Computed values

Compound & Symmetry & System & Functional & Result \\
\hline
Ba4BiTeO & P21/m & - & PBEsol & D(E) averaged from about 0.4 eV below to about 0.4 eV above E_F 0.691 states/eV per atom \\
Al1 Bi1 O6 Ru2 & #146 & Ge replacing Al (Ge_Al), substitution level 1/4 & AM05 & D(E) averaged from about 0.4 eV below to about 0.4 eV above E_F 0.573 states/eV per atom; spin polarization near E_F -34.60 %; M_tot per cell 6.879 μB; maximum local spin moment 0.894 μB \\
PdAu2Sn3 & R-3c & Ga substituting for Sn, 16.7% Ga & optB86b-vdW & D(E) averaged from about 0.4 eV below to about 0.4 eV above E_F 0.378 states/eV per atom \\
Bi1 In3 Sb2 Te9 & #8 & - & rVV10 & D(E) averaged from about 0.4 eV below to about 0.4 eV above E_F 0.335 states/eV per atom \\
Bi2 La2 O2 Ti1 Zn1 & #115 & - & r2SCAN & D(E) averaged from about 0.4 eV below to about 0.4 eV above E_F 0.585 states/eV per atom \\
Mg6Pd2Zn & P-3m1 & Sn substituting for Mg (next to 3 Mg, 3 Pd and 1 Zn), 1 in 24 & r2SCAN & D(E) averaged from about 0.4 eV below to about 0.4 eV above E_F 0.285 states/eV per atom \\
Al1 Ge1 W1 & #107 & - & HSE06 & D(E) averaged from about 0.4 eV below to about 0.4 eV above E_F 0.342 states/eV per atom \\
Ga1 Ir7 & #225 & - & HISS & D(E) averaged from about 0.4 eV below to about 0.4 eV above E_F 0.480 states/eV per atom; Hill shear modulus 234.7 GPa; E_VRH 583.9 GPa; single-crystal elastic constant C11 606.0 GPa; single-crystal elastic constant C12 267.2 GPa; single-crystal elastic constant C44 292.0 GPa \\
Al1 Rh3 & #59 & - & r²SCAN-L & D(E) averaged from about 0.4 eV below to about 0.4 eV above E_F 0.975 states/eV per atom \\
Ge3 Ir1 Mn2 Sc3 & #38 & - & PBEsol & D(E) averaged from about 0.4 eV below to about 0.4 eV above E_F 0.663 states/eV per atom; spin polarization near E_F -33.53 %; maximum local spin moment 2.241 μB \\
Au2 Mg3 Sc2 Zn1 & #115 & neutral Au on the Sc site (Au_Sc), cell size N_atoms = 32 & r2SCAN & D(E) averaged from about 0.4 eV below to about 0.4 eV above E_F 0.474 states/eV per atom \\
Au1 Ga2 Se4 & #111 & neutral Ga on the Au site (Ga_Au), cell size N_atoms = 28 & HSE06 & D(E) averaged from about 0.4 eV below to about 0.4 eV above E_F 0.292 states/eV per atom \\